tetragonal GaTi₂Zn [No. 123], +3.6% biaxial strain parallel to (001), zero out-of-plane strain
functional: r2SCAN meta-GGA
mean nearest-neighbour (NN) spacing: 2.822 angstrom
shortest Zn–neighbor distance in the first coordination shell: 2.822 angstrom
maximum first-shell bond length around zinc: 2.932 angstrom